First-principles data

1. SiHI2 adsorbed on Si-terminated Mo5Si3(110): rev-vdW-DF2 net Bader charge on the adsorbate -0.35 e, work function change on adsorption (one adsorbate per 1.01 nm²) 0.25 eV, highest harmonic wavenumber of the adsorbate 1456 cm-1